{"formula": "BN", "case": "sheet", "xc": "HSE06@PBE", "electron affinity [eV]": 1.0}